Relaxed structures from a DFT study of these cases:
- C on O's site with added H near the interface of amorphous HfO2 on amorphous InGa3Zn2O8
- C on O's site near the interface of amorphous HfO2 on amorphous InGa3Zn2O8

They can include metastable forms and reference structures, such as a clean host or a free molecule. Learned potentials proposed many of the starting structures, and made any amorphous part.

A periodic cell (CGa30Hf40In10O159Zn20, charge +3, net moment 1 μB), relaxed in r2SCAN:
260
Lattice="11 0 0 0 11 0 0 0 25.96" pbc="T T T"
Ga 0.905 4.84 0.222
O 0.643 1.289 0.385
Ga 1.865 9.312 0.568
O 4.559 5.712 0.678
O 0.699 7.903 0.71
O 4.346 10.968 0.658
O 10.28 5.798 0.92
O 3.527 8.445 0.912
Zn 4.799 1.882 0.999
In 9.759 2.418 1.123
O 7.684 9.938 1.332
Zn 7.296 0.84 1.742
O 1.866 5.487 1.707
O 7.241 5.871 1.659
Zn 7.133 7.955 1.823
In 9.789 9.836 1.868
O 1.029 10.306 1.919
Ga 1.426 1.27 2.136
O 6.248 2.609 2.133
Zn 5.785 4.569 2.088
Ga 4.552 9.764 2.118
O 3.181 2.007 2.164
Ga 0.526 6.768 2.268
O 9.145 7.795 2.299
O 0.614 3.017 2.379
O 9.34 0.848 2.494
Ga 8.925 5.556 2.526
In 3.49 6.764 2.486
O 8.888 3.687 2.557
Zn 2.696 3.821 2.708
O 5.278 8.057 2.861
O 5.799 0.047 3.014
O 1.717 7.853 3.159
O 4.305 4.91 3.36
O 10.607 5.769 3.545
O 3.355 10.16 3.457
Zn 4.084 1 3.703
Zn 7.569 2.814 3.654
Ga 1.517 9.659 3.737
Ga 0.237 4.06 3.893
O 1.206 0.739 4.042
O 10.346 9.648 4.027
O 8.158 6.067 4.236
In 10.12 0.81 4.525
In 9.115 7.931 4.473
Ga 6.785 10.631 4.494
O 1.969 4.275 4.56
Ga 5.512 7.853 4.721
O 7.155 8.864 4.675
O 8.046 0.984 4.936
O 3.52 6.901 4.869
O 10.296 2.963 5.033
O 6.634 3.548 5.118
Ga 3.543 5.045 5.168
O 3.74 1.966 5.264
Ga 7.255 5.186 5.535
O 1.681 9.355 5.612
O 5.925 6.416 5.76
O 5.945 0.189 6.037
In 1.965 1.211 6.005
Ga 2.819 8.049 6.109
Zn 5.118 2.867 6.191
O 9.788 7.903 6.441
O 4.632 8.677 6.374
O 10.873 0.356 6.573
Zn 0.025 9.36 6.634
Ga 7.516 1.097 6.772
Ga 10.534 3.375 6.8
O 4.125 4.516 6.871
O 8.023 5.183 7.238
Ga 4.812 10.35 7.173
O 1.169 2.674 7.298
O 10.618 5.135 7.268
O 3.121 0.043 7.431
Zn 5.69 7.235 7.449
O 6.356 2.28 7.61
O 9.173 2.308 7.584
Ga 9.223 6.579 7.572
O 2.132 7.44 7.718
O 8.379 10.768 7.814
Zn 1.069 5.868 8.133
Ga 9.996 0.64 8.261
O 7.449 7.616 8.285
In 7.774 3.584 8.623
O 0.415 9.866 8.673
O 5.831 10.325 8.72
Ga 4.339 4.669 8.763
Ga 7.522 9.405 8.842
Ga 2.229 10.36 8.888
Zn 1.914 2.619 8.984
O 4.653 6.693 9.025
Zn 5.537 1.476 9.246
O 10.294 6.918 9.163
O 3.895 2.888 9.274
O 6.132 4.632 9.537
Ga 2.911 7.421 9.45
O 2.496 5.473 9.55
O 3.472 9.199 9.616
O 2.012 0.793 9.981
Ga 10.74 8.685 9.961
O 9.946 1.116 10.14
O 7.21 2.089 10.12
O 8.965 9.331 10.107
In 6.516 6.595 10.162
O 8.975 4.149 10.396
Ga 9.677 5.863 10.592
O 1.27 3.159 10.744
O 1.373 7.835 10.665
O 6.448 8.713 10.652
Ga 4.902 9.807 10.714
O 4.964 0.629 10.929
Ga 8.299 0.969 11.071
Zn 0.571 0.455 11.178
In 3.406 1.964 11.233
Ga 2 4.84 11.237
O 8.321 6.861 11.237
Zn 7.143 3.579 11.488
O 0.122 5.315 11.594
Ga 8.056 8.764 11.704
In 10.369 3.11 11.78
O 0.022 9.691 11.844
O 3.549 3.905 12.041
O 8.077 10.628 12.324
O 5.905 6.041 12.383
O 4.438 9.099 12.397
Ga 1.056 8.235 12.469
O 8.011 2.114 12.601
C 6.513 4.987 12.739
O 2.695 0.81 12.815
O 10.899 1.353 12.857
O 2.18 6.049 12.938
O 10.601 7.444 13.318
Zn 5.731 7.959 13.254
Zn 10.013 10.542 13.342
O 7.596 8.298 13.44
O 9.588 4.204 13.514
O 1.167 3.563 13.592
Zn 3.427 10.16 13.579
Ga 2.896 4.192 13.736
Hf 0.151 5.53 13.688
O 6.768 4.818 14.023
O 2.046 8.656 14.003
Hf 7.386 0.925 14.145
Hf 1.511 1.519 14.235
Zn 8.929 7.621 14.546
O 4.095 5.26 14.672
Hf 3.056 7.058 14.797
O 5.736 2.063 14.917
O 8.822 10.787 14.936
O 4.898 7.888 15.02
O 0.377 10.878 14.96
O 6.031 10.535 15.115
O 3.13 2.784 15.158
Hf 8.63 4.252 15.287
O 9.749 5.989 15.272
O 8.487 2.252 15.356
O 1.419 5.79 15.365
O 2.919 10.949 15.389
Hf 5.276 3.917 15.525
O 0.65 2.203 16.039
Hf 9.956 1.042 16.178
Hf 4.687 0.645 16.257
O 7.854 7.733 16.318
Hf 6.16 8.882 16.34
Hf 1.28 9.565 16.305
O 6.945 4.679 16.506
O 2.613 7.929 16.571
O 10.798 8 16.668
O 9.914 4.233 16.948
Hf 0.107 5.962 16.886
Hf 2.227 2.966 17.141
O 4.375 3.839 17.258
O 4.754 9.914 17.428
O 10.371 10.423 17.375
O 6.052 1.317 17.655
O 5.417 7.445 17.732
O 3.515 1.555 17.809
Hf 9.12 8.646 17.777
O 1.612 4.713 17.89
O 7.478 9.846 17.895
O 9.518 1.734 18.026
Hf 6.781 6.053 18.003
O 2.103 10.119 17.965
Hf 3.507 8.263 18.435
O 1.169 2.018 18.665
O 8.351 6.968 18.797
Hf 5.289 2.861 18.887
Hf 10.393 3.472 18.89
O 10.735 5.876 18.891
O 1.611 7.741 19.157
O 5.969 4.871 19.288
Hf 6.588 0.153 19.371
Hf 10.143 0.267 19.353
Hf 2.737 0.523 19.429
O 3.677 6.399 19.487
O 10.091 9.003 19.501
O 8.804 4.357 19.791
O 6.999 2.216 19.856
Hf 1.697 5.774 19.853
O 4.737 1.019 20.004
O 3.504 9.559 20.048
O 0.893 10.877 20.298
O 8.402 10.941 20.291
O 4.167 3.457 20.433
O 0.675 4.025 20.439
O 10.004 2.028 20.498
Hf 9.461 6.228 20.483
Hf 0.864 8.855 20.693
O 6.247 9.768 20.926
Hf 4.635 5.353 21.128
O 2.467 1.66 21.183
O 0.299 6.841 21.279
Hf 7.788 3.325 21.384
O 8.275 7.59 21.404
Hf 0.648 2.295 21.606
O 2.603 5.655 21.677
O 6.58 4.907 21.822
O 5.315 7.187 21.903
Hf 4.463 9.099 21.883
Hf 8.178 9.574 21.877
O 10.328 9.521 22.005
Hf 4.283 2.074 22.099
O 2.344 8.462 22.103
O 9.029 5.195 22.207
O 4.305 0.002 22.533
O 6.305 2.213 22.5
O 4.233 4.044 22.889
Hf 7.192 6.606 22.887
O 8.766 2.707 23.055
Hf 1.682 6.774 23.114
O 0.53 3.465 23.188
O 0.493 0.923 23.257
O 7.2 8.645 23.462
O 8.714 10.691 23.547
Hf 10.729 10.164 23.856
O 3.227 1.726 24.044
Hf 9.675 4.346 23.969
O 0.353 8.199 23.955
O 4.339 8.92 24.01
Hf 7.157 2.15 24.444
O 5.856 5.951 24.414
O 3.164 6.377 24.372
O 0.355 5.769 24.488
O 8.639 6.372 24.483
Hf 3.959 10.852 24.582
O 6.108 0.273 24.666
Hf 1.315 2.179 24.71
Hf 4.181 4.469 24.829
O 1.95 10.265 24.959
O 8.062 3.871 25.147
Hf 7.519 9.93 25.181
O 5.447 2.975 25.379
Hf 10.228 7.329 25.402
Hf 4.69 7.451 25.378
O 2.37 3.827 25.496
O 10.721 3.468 25.561
O 9.64 9.356 25.559
Zn 7.262 5.497 25.768
O 8.247 1.203 25.899
O 6.402 8.289 25.934

A periodic cell (CGa30Hf40In10O159Zn20, charge +1, net moment 1 μB), relaxed in r2SCAN:
260
Lattice="11 0 0 0 11 0 0 0 25.96" pbc="T T T"
Ga 0.892 4.84 0.201
O 0.645 1.303 0.408
Ga 1.853 9.317 0.587
O 4.555 5.715 0.697
O 0.655 7.937 0.732
O 4.351 10.97 0.679
O 10.274 5.814 0.931
O 3.518 8.445 0.924
Zn 4.796 1.888 1.002
In 9.761 2.421 1.142
O 7.676 9.942 1.33
Zn 7.291 0.845 1.736
O 1.862 5.488 1.687
O 7.243 5.867 1.685
Zn 7.127 7.961 1.84
In 9.772 9.83 1.896
O 1.018 10.311 1.949
O 6.25 2.615 2.144
Zn 5.779 4.572 2.103
Ga 4.553 9.774 2.133
Ga 1.425 1.271 2.155
O 3.18 2.012 2.178
Ga 0.533 6.767 2.261
O 0.611 3.013 2.411
O 9.112 7.802 2.359
O 9.338 0.852 2.525
In 3.496 6.765 2.484
O 8.909 3.703 2.586
Ga 8.927 5.581 2.565
Zn 2.684 3.831 2.707
O 5.279 8.075 2.876
O 5.808 0.06 3.038
O 1.73 7.854 3.149
O 4.291 4.919 3.361
O 3.353 10.175 3.47
O 10.628 5.78 3.551
Zn 4.093 1.012 3.721
Zn 7.572 2.846 3.668
Ga 1.519 9.652 3.762
Ga 0.234 4.071 3.915
O 1.204 0.747 4.064
O 10.327 9.66 4.056
O 8.208 6.066 4.3
In 9.111 7.947 4.548
Ga 6.805 10.683 4.528
In 10.125 0.832 4.568
O 1.972 4.291 4.56
Ga 5.503 7.887 4.737
O 7.155 8.908 4.699
O 3.536 6.91 4.884
O 8.065 1.035 4.986
O 10.334 3.003 5.103
O 6.604 3.634 5.069
Ga 3.544 5.055 5.177
O 3.736 2.006 5.261
Ga 7.294 5.204 5.618
O 1.652 9.302 5.615
O 5.976 6.466 5.765
O 5.938 0.279 6.029
In 1.954 1.272 6.011
Ga 2.815 8.028 6.149
Zn 5.137 2.893 6.192
O 4.628 8.722 6.344
O 9.796 7.904 6.515
O 10.903 0.392 6.593
Zn 0.025 9.379 6.694
Ga 7.534 1.144 6.85
Ga 10.566 3.458 6.876
O 4.134 4.53 6.855
Ga 4.802 10.399 7.143
O 1.194 2.701 7.344
O 8.048 5.201 7.325
O 3.09 0.045 7.379
O 10.651 5.19 7.424
Zn 5.789 7.322 7.435
O 6.414 2.407 7.572
O 9.236 2.389 7.66
Ga 9.213 6.629 7.723
O 2.122 7.446 7.748
O 8.457 10.786 7.79
Ga 10.029 0.722 8.304
O 7.491 7.7 8.32
Zn 1.027 5.922 8.433
O 5.864 10.441 8.629
O 0.433 9.902 8.677
In 7.791 3.619 8.818
Ga 4.379 4.692 8.762
O 4.683 6.729 8.887
Ga 7.535 9.498 8.896
Ga 2.257 10.34 8.873
Zn 2.088 2.574 8.954
Zn 5.634 1.522 9.239
O 4.015 2.869 9.2
O 10.269 6.96 9.336
Ga 2.998 7.439 9.443
O 3.584 9.228 9.514
O 6.124 4.687 9.571
O 2.6 5.494 9.638
O 7.479 1.765 9.805
O 2.127 0.747 9.994
Ga 10.786 8.762 10.026
O 9.012 9.39 10.137
O 10.144 1.184 10.185
In 6.395 6.685 10.224
O 8.956 4.258 10.604
O 1.467 7.91 10.555
O 6.488 8.929 10.593
Ga 4.887 9.919 10.722
O 1.616 3.114 10.758
O 5.048 0.725 10.929
Ga 9.741 6.072 10.961
Ga 8.408 0.973 11.094
Zn 0.789 0.386 11.307
In 3.502 2.014 11.278
O 8.162 6.907 11.297
Ga 2.207 4.845 11.415
O 0.266 5.122 11.46
In 10.637 3.067 11.55
Ga 8.041 8.826 11.732
O 3.83 3.998 11.914
O 5.15 6.626 11.926
O 0.152 9.631 11.896
Zn 7.841 3.881 12.2
Ga 1.127 8.016 12.416
O 4.34 9.315 12.373
O 8.287 10.639 12.36
O 7.789 2.017 12.553
Ga 5.07 5.023 12.744
O 10.454 7.134 12.732
O 2.659 0.872 12.842
O 10.901 1.397 12.812
O 2.139 6.305 12.831
Zn 5.6 8.078 13.172
O 1.292 3.643 13.405
O 9.591 4.126 13.405
Zn 10.138 10.556 13.378
O 7.471 8.466 13.461
Hf 0.237 5.39 13.637
Zn 3.251 10.151 13.615
C 6.727 4.537 13.771
O 1.869 8.57 14.092
Hf 7.397 0.858 14.186
Hf 1.539 1.849 14.177
O 7.321 5.688 14.154
Zn 8.586 7.335 14.428
O 4.164 5.23 14.499
Hf 3.031 6.942 14.766
O 5.713 1.945 14.893
O 0.508 0.024 14.993
O 4.833 7.908 14.983
O 8.905 10.76 14.954
O 9.82 5.982 15.135
Hf 8.524 4.269 15.248
O 6.054 10.512 15.193
O 8.5 2.221 15.308
O 1.415 5.729 15.345
O 3.233 2.413 15.391
Hf 5.108 3.767 15.476
O 3.054 10.583 15.492
O 0.598 2.405 15.988
Hf 9.998 1.058 16.141
Hf 4.612 0.648 16.22
Hf 1.327 9.535 16.237
O 7.776 7.638 16.336
Hf 6.097 8.841 16.341
O 6.806 4.558 16.511
O 2.602 7.829 16.59
O 10.782 7.978 16.655
Hf 0.072 5.956 16.835
O 9.762 4.34 16.989
Hf 2.214 2.916 17.185
O 4.256 3.847 17.29
O 10.349 10.426 17.365
O 6.011 1.314 17.644
O 4.804 9.882 17.577
O 5.354 7.369 17.707
Hf 9.104 8.613 17.733
O 3.497 1.501 17.885
O 1.504 4.658 17.909
Hf 6.748 6 17.934
O 7.483 9.819 17.865
O 9.509 1.76 17.994
O 2.094 10.05 17.971
Hf 3.491 8.241 18.402
O 1.107 1.952 18.66
Hf 10.372 3.484 18.842
O 8.303 6.941 18.781
Hf 5.25 2.844 18.859
O 10.711 5.907 18.886
O 1.598 7.718 19.181
Hf 6.525 0.098 19.299
Hf 10.104 0.264 19.307
O 5.939 4.852 19.279
Hf 2.717 0.449 19.446
O 3.643 6.356 19.485
O 10.064 8.961 19.48
O 6.96 2.19 19.849
O 8.798 4.349 19.809
Hf 1.659 5.755 19.84
O 4.716 0.988 20.038
O 3.446 9.526 20.087
O 8.353 10.907 20.244
O 0.833 10.862 20.305
O 4.14 3.43 20.431
O 0.646 4 20.437
Hf 9.421 6.235 20.443
O 9.951 2.017 20.486
Hf 0.827 8.835 20.664
O 6.202 9.729 20.91
Hf 4.616 5.333 21.085
O 2.434 1.624 21.192
Hf 7.766 3.289 21.346
O 0.267 6.828 21.29
O 8.221 7.588 21.389
Hf 0.608 2.272 21.573
O 2.579 5.633 21.674
O 6.562 4.882 21.806
Hf 8.125 9.566 21.845
O 5.284 7.16 21.912
Hf 4.434 9.076 21.88
O 10.269 9.494 21.999
Hf 4.268 2.043 22.068
O 2.308 8.452 22.122
O 8.998 5.229 22.223
O 6.286 2.189 22.513
O 4.291 10.98 22.549
O 4.215 4.015 22.883
Hf 7.174 6.579 22.867
O 8.747 2.697 23.041
Hf 1.663 6.766 23.088
O 0.497 3.435 23.18
O 0.46 0.901 23.265
O 7.167 8.632 23.46
O 8.664 10.691 23.537
Hf 10.669 10.151 23.826
Hf 9.655 4.337 23.941
O 0.338 8.2 23.962
O 4.319 8.91 24.026
O 3.206 1.709 24.051
Hf 7.148 2.147 24.436
O 5.835 5.936 24.421
O 3.142 6.363 24.378
O 0.335 5.764 24.482
O 8.611 6.393 24.5
Hf 3.948 10.846 24.59
O 6.103 0.268 24.693
Hf 1.295 2.162 24.7
Hf 4.166 4.456 24.802
O 1.957 10.274 24.991
O 8.031 3.888 25.114
Hf 7.494 9.897 25.168
O 5.432 2.97 25.386
Hf 10.213 7.325 25.39
Hf 4.67 7.435 25.375
O 2.353 3.818 25.483
O 10.698 3.472 25.564
O 9.604 9.348 25.552
Zn 7.254 5.511 25.781
O 8.25 1.241 25.921
O 6.387 8.269 25.953

A periodic cell (CGa30Hf40In10O159Zn20, charge +6), relaxed in r2SCAN:
260
Lattice="11 0 0 0 11 0 0 0 25.96" pbc="T T T"
Ga 0.911 4.949 0.208
O 0.631 1.433 0.497
Ga 1.875 9.383 0.569
O 4.423 10.973 0.642
O 4.582 5.749 0.716
O 0.697 7.989 0.72
Zn 4.879 1.888 0.949
O 10.29 5.868 0.939
O 3.524 8.485 0.914
In 9.706 2.461 1.05
O 7.735 9.953 1.365
Zn 7.325 0.866 1.744
O 1.879 5.634 1.679
O 7.316 5.908 1.679
Zn 7.21 7.979 1.81
In 9.832 9.898 1.898
O 1.035 10.369 1.932
Zn 5.803 4.622 2.017
O 3.251 2.002 2.076
O 6.277 2.673 2.129
Ga 4.603 9.792 2.097
Ga 1.464 1.367 2.185
Zn 2.763 3.886 2.292
Ga 0.502 6.888 2.285
O 9.272 7.864 2.342
O 9.387 0.915 2.492
Ga 9.007 5.545 2.541
In 3.502 6.847 2.451
O 0.894 3.198 2.592
O 8.966 3.689 2.555
O 5.359 8.107 2.807
O 5.84 0.103 2.974
O 1.715 7.924 3.226
O 4.22 4.818 3.279
O 3.408 10.209 3.44
Zn 4.123 1.062 3.648
Zn 7.574 2.917 3.617
O 10.674 5.827 3.579
Ga 1.559 9.756 3.714
O 1.233 0.8 4.037
Ga 0.454 4.226 4.074
O 10.353 9.737 4.147
O 8.23 6.087 4.244
Ga 6.832 10.628 4.414
In 10.142 0.959 4.503
In 9.173 7.946 4.495
O 3.715 6.951 4.685
Ga 5.598 7.841 4.662
O 7.212 8.879 4.676
O 8.067 0.991 4.92
O 10.425 3.078 5.116
Ga 3.73 5.071 5.071
O 3.722 2.082 5.175
O 6.779 3.599 5.176
O 1.898 4.745 5.195
Ga 7.403 5.243 5.611
O 1.752 9.475 5.594
O 5.997 6.407 5.737
O 5.9 0.205 5.918
Ga 2.851 8.077 5.86
In 1.982 1.287 5.979
Zn 5.2 2.839 6.074
O 4.645 8.682 6.29
Zn 10.975 9.496 6.4
O 10.873 0.497 6.53
O 9.867 7.912 6.468
Ga 7.466 1.005 6.697
O 4.273 4.495 6.776
Ga 10.604 3.416 6.908
Ga 4.751 10.359 7.039
Zn 1.747 5.305 7.106
O 8.231 5.235 7.309
O 3.119 0.128 7.399
O 1.27 2.706 7.359
O 2.238 7.235 7.367
Zn 5.685 7.265 7.397
O 6.4 2.233 7.54
O 10.862 5.135 7.467
Ga 9.62 6.51 7.611
O 9.309 2.426 7.793
O 8.409 10.827 7.782
Ga 10.037 0.713 8.273
O 7.325 7.706 8.326
In 7.695 3.549 8.545
O 0.307 10.044 8.573
O 5.762 10.354 8.588
Ga 4.43 4.55 8.661
Ga 7.42 9.48 8.773
Ga 2.165 10.432 8.805
Zn 2.163 2.697 8.983
O 2.575 4.996 8.99
O 4.66 6.638 8.967
Ga 2.949 7.332 9.062
Zn 5.594 1.321 9.183
O 4.134 2.731 9.279
O 10.209 7.213 9.306
O 6.178 4.645 9.429
O 3.305 9.153 9.501
Ga 10.433 8.982 9.799
O 1.971 0.795 9.978
O 7.29 2.038 10.084
In 6.526 6.617 10.109
O 8.739 9.661 10.119
O 10.034 1.235 10.31
O 1.785 7.034 10.471
Ga 1.661 5.106 10.624
O 6.332 8.734 10.686
Ga 4.732 9.684 10.691
O 5.022 0.471 10.921
O 1.775 3.205 10.91
O 10.75 4.758 10.861
Ga 9.877 6.353 10.947
Ga 8.358 0.945 11.169
In 3.458 1.77 11.244
O 8.261 7.041 11.246
O 0.352 9.308 11.408
Zn 0.879 0.162 11.453
Zn 6.29 2.953 11.575
In 10.788 2.823 11.715
Ga 7.901 8.854 11.751
O 7.406 4.597 11.877
Ga 1.353 7.862 12.076
O 5.858 6.112 12.329
O 4.223 8.935 12.319
O 4.499 3.228 12.367
O 2.139 5.565 12.494
O 10.796 6.872 12.518
O 8.359 10.559 12.465
O 2.557 0.539 12.739
O 7.524 1.872 12.657
C 6.725 5.24 12.715
O 10.957 1.155 12.935
Ga 3.146 4.144 13.159
Zn 5.583 7.923 13.229
O 9.844 3.905 13.498
O 7.446 8.337 13.501
O 1.517 3.332 13.602
Hf 0.33 5.225 13.628
Zn 3.317 9.921 13.634
Zn 9.93 10.574 13.609
O 2.037 8.216 13.759
O 6.874 4.996 14.009
Hf 7.252 0.862 14.34
Hf 1.636 1.323 14.391
O 3.957 5.119 14.55
Zn 8.512 7.382 14.645
Hf 3.054 6.975 14.939
O 9.782 6.005 15.002
O 4.856 7.839 15.046
O 0.302 10.755 15.038
O 5.756 2.088 15.077
O 5.819 10.537 15.123
Hf 8.656 4.22 15.187
O 8.685 10.732 15.195
O 8.48 2.25 15.341
O 1.372 5.723 15.277
O 3.196 2.253 15.45
O 2.805 10.667 15.391
Hf 5.265 3.944 15.516
O 0.591 2.176 16.009
Hf 4.521 0.724 16.307
Hf 9.893 1.054 16.262
O 6.958 4.679 16.444
O 7.728 7.649 16.413
Hf 6.065 8.933 16.417
Hf 1.165 9.534 16.492
O 2.501 7.879 16.624
O 10.682 7.978 16.698
Hf 0.062 5.963 16.844
O 9.845 4.311 16.879
Hf 2.149 2.912 17.197
O 4.344 3.856 17.219
O 4.63 9.892 17.46
O 10.348 10.44 17.474
O 5.956 1.27 17.683
O 5.349 7.432 17.733
O 1.547 4.726 17.837
Hf 9.044 8.658 17.85
O 7.383 9.83 17.919
O 3.467 1.594 17.983
Hf 6.766 6.064 17.963
O 9.445 1.778 18.059
O 2.056 10.158 18.063
Hf 3.488 8.274 18.489
O 1.041 2.019 18.671
O 8.28 6.998 18.85
Hf 5.252 2.888 18.894
Hf 10.349 3.53 18.9
O 10.693 5.9 18.856
O 5.931 4.887 19.25
O 1.58 7.779 19.185
Hf 6.556 0.19 19.419
Hf 10.139 0.333 19.41
O 3.643 6.412 19.491
O 10.053 8.993 19.541
Hf 2.746 0.505 19.561
O 6.974 2.251 19.842
O 8.763 4.406 19.775
Hf 1.665 5.808 19.858
O 4.738 1.048 20.1
O 3.527 9.576 20.084
O 8.389 10.967 20.298
O 4.146 3.488 20.441
O 0.638 4.066 20.434
O 0.868 10.906 20.38
O 9.957 2.102 20.534
Hf 9.436 6.267 20.49
Hf 0.814 8.868 20.736
O 6.235 9.798 20.967
Hf 4.627 5.382 21.118
O 2.435 1.725 21.222
O 0.281 6.858 21.29
Hf 7.791 3.353 21.376
O 8.267 7.621 21.435
Hf 0.617 2.358 21.65
O 2.585 5.684 21.676
O 6.579 4.944 21.802
O 5.298 7.208 21.936
Hf 4.463 9.121 21.926
Hf 8.151 9.605 21.902
O 10.294 9.55 22.032
Hf 4.286 2.116 22.11
O 2.34 8.492 22.109
O 9.026 5.215 22.203
O 4.269 0.04 22.549
O 6.311 2.258 22.502
O 4.237 4.092 22.887
Hf 7.182 6.629 22.892
O 8.776 2.754 23.064
Hf 1.703 6.81 23.125
O 0.571 3.53 23.23
O 0.461 0.999 23.315
O 7.188 8.674 23.488
O 8.69 10.748 23.555
Hf 10.704 10.219 23.863
Hf 9.686 4.395 23.974
O 0.384 8.264 23.972
O 4.317 8.962 24.044
O 3.245 1.806 24.081
Hf 7.179 2.176 24.425
O 5.873 5.966 24.449
O 3.182 6.397 24.389
O 0.367 5.834 24.497
O 8.659 6.395 24.484
Hf 3.964 10.909 24.589
O 6.12 0.322 24.65
Hf 1.335 2.228 24.76
Hf 4.199 4.499 24.817
O 1.943 10.398 25.003
O 8.121 3.87 25.203
Hf 7.52 9.967 25.195
O 5.491 3.027 25.373
Hf 10.236 7.395 25.398
Hf 4.711 7.487 25.383
O 10.753 3.547 25.583
O 2.402 3.875 25.598
O 9.636 9.407 25.552
Zn 7.313 5.519 25.779
O 8.245 1.21 25.911
O 6.414 8.33 25.952
